Simulation summary

When MnAg2Sn (space group Fm-3m) is calculated with r2SCAN+rVV10, the net moment is 1.08 μB per atom.
When V2SbTe (space group P-6m2) is calculated with r2SCAN meta-GGA (remark: not the ground state), the net moment is 1.03 μB per atom.
When MnNiP (manganese nickel phosphide) (space group P-62m) (+3% biaxial strain in the (0001) plane) is calculated with RPBE, the net moment is 0.75 μB per atom.
We ran PW91 on the Ta-W-Co compound TaWCo4 (space group F-43m) (spins alternating (001) planes) and found that its net moment is 0.00 μB per atom.